DFT results

When a sheet of V$_{2}$TaNbAs$_{4}$Br$_{4}$ is calculated with PBEsol, the mean density of states in a window of roughly ±0.4 eV centred on E$_{F}$ is 0.672 states/eV per atom, the spin polarization ratio near the Fermi energy is -9.05 %, the maximum spin magnetic moment on a single atom is 0.641 μ_B and the mixing enthalpy ΔH$_{mix}$ with respect to VNbAs$_{2}$Br$_{2}$ and VTaAs$_{2}$Br$_{2}$ in the same 2D structure is -1.040 meV per atom.
We ran PBE on KYF$_{4}$ (R$\bar{3}$m) and found that its G$_{H}$ is 26.41 GPa, its VRH-averaged elastic modulus E is 67.13 GPa, its C$_{11}$ is 97.25 GPa, its C$_{12}$ is 44.56 GPa and its C$_{13}$ is 25.10 GPa.
When an ordered Hf$_{0.5}$Zr$_{0.5}$O$_{2}$(001) slab (P2$_{1}$) (10.4 Å film) is calculated with PBEsol, the E$_{vac}$ − E$_{CBM}$ is 1.51 eV.
We ran PET-OMAD-S (machine-learned potential) on a hexagonal WN(11$\bar{2}$0) slab (P$\bar{6}$m2) (7.2 Å film) and found that its γ$_{surf}$ is 1.93 J m⁻².
We ran r2SCAN+D4+SOC on Zn$_{6}$P$_{3}$Br$_{2}$Cl (P31m) and found that its formation enthalpy is -0.55 eV/atom.
We ran PBE on K2NaAu3Sb2 (R-3m) (remark: doubtful: the cell and its end members may not have kept one structure) and found that its ΔE$_{mix}$ vs. R$\bar{3}$m K$_{3}$Au$_{3}$Sb$_{2}$ and R$\bar{3}$m Na$_{3}$Au$_{3}$Sb$_{2}$ is 46.48 meV per atom.
We ran PBE on a Ga-for-Ge substitution (site 1 of 2) in SnGe$_{2}$SiO$_{8}$ (Cmm2) (1 in 4) and found that its unit cell dimension a is 6.336 angstrom, its unit-cell parameter b is 6.489 angstrom, its unit-cell edge length c is 5.908 angstrom, its average nearest-neighbor distance at the 6-coordinate dopant site is 1.990 angstrom and its volumetric strain based on volume per atom is 1.395 %.
Measurements on Al2O3 (amorphous) find an electron affinity of 3 eV. When a (0001) slab of sapphire (Al$_{2}$O$_{3}$) (10.8 Å film) is calculated with HSE06@PBE, the E$_{vac}$ − E$_{CBM}$ is 1.37 eV.
We ran HSEsol on an YSc$_{2}$InN$_{4}$(100) slab (I$\bar{4}$m2) (11.6 Å film) and found that its calculated electronic band gap is 1.93 eV.
When the (100) surface of Ru5Rh2 (C2/m) (8.8 Å film) is calculated with r2SCAN+SOC, the vacuum work function is 4.75 eV.
We ran PET-OMat-S+D3(BJ) (machine-learned potential) on an I-for-Se substitution in pyrite-type ZnSe$_{2}$ (1 in 16) and found that its substitutional energy is 0.58 eV.
When a Nb-for-Ti substitution (site 1 of 2) in HfZrTi$_{2}$O$_{8}$ (Imm2) (1 in 6) is calculated with PBE, the net magnetic moment of the simulation cell (spin only) is 0.998 μ_B and the maximum spin magnetic moment on a single atom is 0.234 μ_B.
We ran PBEsol on In$_{4}$Al$_{3}$GaP$_{4}$As$_{4}$ (P1) and found that its mean interatomic distance between aluminum and its 4 nearest neighbouring atoms is 2.431 angstrom.
When a neutral Mg-on-Ti antisite in MgB$_{2}$TiO$_{6}$ (R$\bar{3}$) (40-atom cell, from the pure elements) is calculated with PET-OMat-S (machine-learned potential), the formation enthalpy is 5.35 eV.
When a Si-for-P substitution (next to 4 Ga) in ordered Ga$_{0.75}$Al$_{0.25}$P (P$\bar{4}$m2) (1 in 16) is calculated with PET-OMat-S (machine-learned potential), the substitutional energy is 1.57 eV.
We ran PBEsol on WMo2C3 (Cm) and found that its bulk modulus B$_{0}$ is 384 GPa.